First-principles data

PBEsol gives wurtzite-structure BeO with 41.7% of its cation sites occupied by Zn (stress-free, one quasi-random Be28Zn20O48 cell, single domain) (remark: not checked against measurements) an effective thin-film piezoelectric constant d33,f, clamped in plane, along c of 2.57 pm/V.